Simulation summary

* VRu2IrO8 (space group Pm, no. 6): r2SCAN (remark: doubtful: it includes the strain energy of another functional's geometry) ΔH_f -1.46 eV per atom
* ordered In0.125Ga0.875Se0.875S0.125 (space group P3m1, no. 156), V(Se)^{0} (site 1 of 7), 48-atom supercell: PBE+D3(BJ) average outward displacement of the defect's nearest neighbors -0.367 Å, maximum host-atom displacement 0.368 Å
* (10-10) Ti3CN2 surface (space group P-3m1, no. 164), 7.9 Å thick film: PBEsol (remark: doubtful: it includes the strain energy of another functional's geometry) surface formation energy 3.43 J/m^2
* MnNi3Al4 (space group P4/mmm, no. 123): r2SCAN N(E) within ~0.4 eV of E_F 0.438 states/eV per atom, spin polarisation in the vicinity of the Fermi level -3.17 %, largest on-site spin moment 3.099 μ_B
* Fe5Co4Ni (space group P4/mmm, no. 123): WC (remark: doubtful: it includes the strain energy of another functional's geometry) ΔH_f -0.03 eV per atom
* GaAl4Sb5 (space group Imm2), (100) surface, 6.5 Å film: r2SCAN surface formation energy 0.67 J/m^2
* CdPbSTe (space group R3m), (11-20) surface, 8.4 Å film: PBEsol IP 4.83 eV
* In3P2As (space group Imm2, no. 44): LDA (remark: doubtful: it includes the strain energy of another functional's geometry) ΔH_f -0.20 eV per atom